First-principles data

Sc3Ag2Zn3 (P-62m) by DFT-LDA => density of states within about 0.2 eV of the Fermi level 0.913 states/eV per atom